Simulation summary

| crystal | symmetry | case | functional | remark | result |
|---|---|---|---|---|---|
| Ti2NbBi | P4/mmm, no. 123 | - | PET-OMat-S (machine-learned potential) | - | minimum optical phonon frequency ω_min at the Γ point (imaginary modes negative) 107.1 1/cm |
| Ti3SSe5 | P3m1, no. 156 | - | r2SCAN+rVV10 | - | minimum optical phonon frequency ω_min at the Γ point (imaginary modes negative) 24.60 1/cm |
| Pb4CaTe5 | I4/mmm, no. 139 | - | GGA-PBEsol | - | minimum optical phonon frequency ω_min at the Γ point (imaginary modes negative) 20.25 1/cm |
| Sc2PBi | P63/mmc, no. 194 | - | DFT-LDA | doubtful: it relaxed to a cell whose proportions differ from the given one's by over 8% | minimum optical phonon frequency ω_min at the Γ point (imaginary modes negative) 52.10 1/cm |
| Sc4Zn3Si | R-3m, no. 166 | - | GGA-PBEsol | - | minimum optical phonon frequency ω_min at the Γ point (imaginary modes negative) 94.90 1/cm; ab-plane electron-phonon resistivity at 300 K 39.00 μΩ-cm; ρc (phonon-limited, 300 K) 44.12 μΩ-cm; λ 0.215; electron MFP at 300 K 5.530 nm |
| PoGa2Te4 | I4/m, no. 87 | - | r2SCAN meta-GGA | - | minimum optical phonon frequency ω_min at the Γ point (imaginary modes negative) 64.11 1/cm; mean electronic dielectric constant ε∞ 11.33; isotropically averaged refractive index n(λ → ∞) 3.366 |
| Hg2ZnSe2Te | I-4m2, no. 119 | - | Stillinger-Weber (force field) | - | minimum optical phonon frequency ω_min at the Γ point (imaginary modes negative) 47.40 1/cm |
| HfNb3O6 | R-3, no. 148 | - | GGA-PBEsol | - | minimum optical phonon frequency ω_min at the Γ point (imaginary modes negative) 117.9 1/cm |
| Ta4NbW | C2/m, no. 12 | -0.8% isotropic strain within the (010) plane | r2SCAN meta-GGA | - | minimum optical phonon frequency ω_min at the Γ point (imaginary modes negative) 109.5 1/cm |
| Ga2AlBP4 | P-42m | on the lattice of Ga2AlBAs4 | GGA-PBEsol | - | minimum optical phonon frequency ω_min at the Γ point (imaginary modes negative) 112.8 1/cm |
| LaGa3Al | I4mm, no. 107 | - | HSE06 hybrid DFT | - | minimum optical phonon frequency ω_min at the Γ point (imaginary modes negative) 68.12 1/cm |
| Ba5TeSe4 | Immm, no. 71 | - | r2SCAN meta-GGA | - | minimum optical phonon frequency ω_min at the Γ point (imaginary modes negative) 46.48 1/cm; mean electronic dielectric constant ε∞ 4.885; isotropically averaged refractive index n(λ → ∞) 2.210 |
| NiSnF6 | R-3 | - | MACE-MPA-0 (machine-learned potential) | - | minimum optical phonon frequency ω_min at the Γ point (imaginary modes negative) 119.1 1/cm |
| MgCd3S2Se2 | R3m, no. 160 | +2% isotropic strain within the (0001) plane | GGA-PBEsol | - | minimum optical phonon frequency ω_min at the Γ point (imaginary modes negative) -38.93 1/cm |
| TiNbAl | P63/mmc, no. 194 | shear strain of +3.6% between the [11-20] and [1-100] directions | HSE06 hybrid DFT | - | minimum optical phonon frequency ω_min at the Γ point (imaginary modes negative) 127.0 1/cm |
| WCu3 | Pm-3m | - | r2SCAN meta-GGA | - | minimum optical phonon frequency ω_min at the Γ point (imaginary modes negative) 123.2 1/cm |
| SrLi6F8 | R-3, no. 148 | - | PET-MAD-S 1.6 (machine-learned potential) | - | minimum optical phonon frequency ω_min at the Γ point (imaginary modes negative) 132.2 1/cm |
| MgO | Fm-3m, no. 225 | shear strain of +1.5% between the [001] and [110] directions | GGA-PBEsol | - | minimum optical phonon frequency ω_min at the Γ point (imaginary modes negative) 387.0 1/cm |
| LaPtAuIn | R3m, no. 160 | - | SevenNet-l3i5 (machine-learned potential) | - | minimum optical phonon frequency ω_min at the Γ point (imaginary modes negative) 42.77 1/cm |
| KMgBi | P4/nmm, no. 129 | pressurized to 8 GPa | DFT-LDA | - | minimum optical phonon frequency ω_min at the Γ point (imaginary modes negative) 59.13 1/cm |
| Ti2HfSb | P4/mmm, no. 123 | - | GGA-PBEsol | - | minimum optical phonon frequency ω_min at the Γ point (imaginary modes negative) 117.3 1/cm; ab-plane electron-phonon resistivity at 300 K 66.45 μΩ-cm; ρc (phonon-limited, 300 K) 53.98 μΩ-cm; λ 0.569; electron MFP at 300 K 2.307 nm |
| NiAg5 | Cmmm | - | r2SCAN meta-GGA | - | minimum optical phonon frequency ω_min at the Γ point (imaginary modes negative) 93.36 1/cm |
| MgCd2F6 | P-31m | - | PET-MAD-S 1.6+D3(BJ) (machine-learned potential) | - | minimum optical phonon frequency ω_min at the Γ point (imaginary modes negative) -51.19 1/cm |
| Rb2HgBi | Cmcm, no. 63 | - | HSE06 hybrid DFT | - | minimum optical phonon frequency ω_min at the Γ point (imaginary modes negative) -51.95 1/cm |
| Al2AsSb | R3m, no. 160 | - | r2SCAN meta-GGA | - | minimum optical phonon frequency ω_min at the Γ point (imaginary modes negative) 64.66 1/cm; isotropic average of the lattice thermal conductivity tensor at 300 K 47.25 W m-1 K-1; lattice thermal conductivity perpendicular to the c axis at 300 K 51.03 W m-1 K-1; lattice contribution to the c-axis thermal conductivity at 300 K 39.68 W m-1 K-1; direction-averaged lattice contribution to the thermal conductivity at 300 K with every element isotopically pure 48.39 W m-1 K-1 |
| AsTe | I4/mmm | - | DFT-LDA | - | minimum optical phonon frequency ω_min at the Γ point (imaginary modes negative) 81.47 1/cm |
| Sr2BiH2 | I4/mmm, no. 139 | - | SevenNet-0 (machine-learned potential) | doubtful: it relaxed to a cell whose proportions differ from the given one's by over 8% | minimum optical phonon frequency ω_min at the Γ point (imaginary modes negative) 64.57 1/cm |
| CrB-type YCo | Cmcm, no. 63 | - | r2SCAN meta-GGA | - | minimum optical phonon frequency ω_min at the Γ point (imaginary modes negative) 93.09 1/cm |
| ZrRuNiZn | Pmmm | - | GGA-PBEsol | - | minimum optical phonon frequency ω_min at the Γ point (imaginary modes negative) 144.9 1/cm; λ 0.116; electron MFP at 300 K 23.08 nm |
| MgTlSbCl6 | P312, no. 149 | - | r2SCAN meta-GGA | - | minimum optical phonon frequency ω_min at the Γ point (imaginary modes negative) 17.48 1/cm |
| Sr2AlNbO6 | Fm-3m, no. 225 | - | r2SCAN meta-GGA | doubtful: two programs disagree under PBEsol | minimum optical phonon frequency ω_min at the Γ point (imaginary modes negative) 43.12 1/cm |
| In4AlP4Sb | R3m, no. 160 | keeping the In4AlAs4Sb lattice | GGA-PBEsol | - | minimum optical phonon frequency ω_min at the Γ point (imaginary modes negative) 37.61 1/cm |